r2SCAN+rVV10 on rescaled rev-vdW-DF2 geometries run on In substituting for one Ti atom 1.0 Å beneath the Si-terminated (021) surface of C49-TiSi2, axes a < c < b, In relaxes off the site (remark: the same calculation in rev-vdW-DF2 missed its lab check on pure metals; the real surface would probably be partly covered by its own adatoms) finished: substitution energy (In taken from gaseous InH3 minus 3/2 H2, Ti returned to solid Ti) = 0.27 eV